Simulation summary

Within HSE06 on r2SCAN geometries, a Ga atom (neighbours O at 1.80, 1.83, 1.86 and 2.05 Å; nearest metal In at 3.02 Å; 2.29 Å from the defect) at an O vacancy (charge +2; the missing O was bonded to 1 In and 2 Ga; nearest metals Ga at 1.7 Å, Ga at 2.3 Å, In at 2.5 Å, Ga at 3.0 Å and Ga at 3.2 Å) in amorphous indium-gallium oxide (1:5 In:Ga) (remark: such values missed their lab check; a learned potential made the glass) is found to have a quadrupole coupling C_Q of ⁷¹Ga of 29.8 MHz and a field-gradient asymmetry η of 0.69.

The reaction Ga-O + NH3 → Ga-NH2 + H-O of one molecule with one Ga-O bond in Ga2O3 (amorphous) (scission of a representative 1.88 Å bond, with 4 O around the attacked gallium and 3 Ga around the leaving oxygen, whose other bonds lie 123° and 136° from it) was studied in PBE0-D3(BJ) on r2SCAN+rVV10 geometries (remark: barely checked against measurements; a learned potential made the glass; other bonds change too; probably about 0.2 eV too low, to judge by coupled cluster on molecules; the search is unsure in glasses with a metal; the attacked bond doesn't fully break), where its transition-state energy (relative to the free gas and the empty glass) equals 2.13 eV.

the first intermediate in the aqueous cleavage of the Si-O bond of Si(OH)3-OSiH3 (a cluster model of SiO2) by acid hydrolysis with H3O⁺ (4 further explicit waters, etchant at 1 mol/L, associative path; at this point: adduct) was studied in ωB97M-V/SMD//B3LYP-D4, where its Si-O Wiberg bond order (bond to the leaving group) equals 0.61, its intrinsic atomic orbital charge on the central Si equals 1.89 e and its intrinsic atomic orbital charge on the leaving O equals -1.04 e.

heavily Ge-doped InN (P6₃mc) at a doping level of 4.5×10²⁰ cm⁻³ (1.39% of In replaced) (neutral dopants arranged periodically, fixed undoped r2SCAN cell, without spin-orbit interaction) was studied in TASK on r2SCAN geometries (remark: not checked against measurements), where its Fermi level above the conduction band edge (undoped host with as many electrons in jellium) equals 1.181 eV.

Within r2SCAN-D4//ωB97X-D3(BJ), the silylation channel of the gas-phase VOCl3 + Si2Cl6 reaction leading to VO(SiCl3)Cl2 + SiCl4 (remark: not checked against measurements) is found to have an activation enthalpy at 298 K (from separated reactants, singlet path) of 226.8 kJ/mol.

An O atom (bonded to 3 In and 1 Zn; 3.92 Å from the defect) at an O vacancy (charge +2; the missing O was bonded to 4 Zn; nearest metals Zn at 2.0 Å, Zn at 2.1 Å, Zn at 2.3 Å, Zn at 2.5 Å and Zn at 3.5 Å) in amorphous indium-zinc oxide (1:2 In:Zn) was studied in DFT (r2SCAN) (remark: such values missed their lab check; a learned potential made the glass; includes a lasting rearrangement of the glass), where its quadrupole coupling C_Q of ¹⁷O equals 1.75 MHz and its field-gradient asymmetry η equals 0.81.

interfacial diffusion of S along the Ti-terminated Rh(111)–TiN(111) coincidence boundary (near-coincidence 16:13 cell, rotated through 13.9°, TiN layer under -0.4% and -0.4% in-plane strain) was studied in RPBE (remark: the same calculation in r2SCAN missed its lab check; an idealized interface; may depend on the cell's width), where its activation energy including any defect formation (along [-101]) equals 2.37 eV, its activation energy including any defect formation (along [1-21]) equals 2.37 eV, its activation energy in the easiest direction minus the bulk's equals 0.30 eV and its activation energy in the easiest direction minus the bulk's, plus the segregation energy equals -0.36 eV.

adsorbed SiHCl3 on Si-terminated NbSi2(10-12) carrying 16.3 pre-adsorbed F per nm² (lateral cell area: 1.53 nm²) was studied in RPBE//rev-vdW-DF2 (remark: the same calculation in rev-vdW-DF2 missed its lab check on clean surfaces; the surface itself rearranges; the layer has a lower arrangement that the search missed; may include a further rebuilding of the surface), where its adsorption energy (negative if bound) equals 0.16 eV.

surface decomposition of MoI3* to MoI2* + I* on the Si termination of Mo5Si3(110) was studied in RPBE//rev-vdW-DF2 (remark: this method puts whole depositions too far uphill), where its reaction energy (each species adsorbed separately) equals -0.35 eV.

H2O(ads) on Ru(0001) at a preadsorbed dmpd coverage of 1.3 nm⁻² (1.59 nm² cell, dmpd: 2,4-dimethylpentadienyl) was studied in RPBE//rev-vdW-DF2 (remark: the same calculation in rev-vdW-DF2 missed its lab check on clean surfaces; the clean surface's cell may differ in width), where its change in adsorption energy from the clean surface (positive if weaker) equals 0.09 eV.

Within r2SCAN+rVV10, a bilayer of GaSe-type GaInS2 (S-Ga-In-S from the bottom) on ZrS2 in AbC AbbA stacking (atomic planes listed from the bottom, A/B/C for anions, layers strained to share one in-plane unit cell) (remark: not checked against measurements) is found to have an interlayer spacing between the facing atomic planes of 3.035 Å, an electrostatic potential step (vacuum above minus below) of -397.2 mV, an interlayer shear mode of rigid layers of 18.7 cm-1, an interlayer breathing mode of rigid layers of 33.7 cm-1 and an electron transfer from the lower layer to the upper of -0.78 ×10¹² cm⁻².

the electrode half-reaction [WO2Cl(OH)(H2O)2] + H⁺ + e⁻ = [WOCl(OH)2(H2O)2] in water was studied in ωB97M-V/SMD//B3LYP-D4 with 12 explicit outer waters (remark: the method's mean absolute error on like measurements is 0.19 V), where its standard reduction potential vs SHE equals -0.18 V.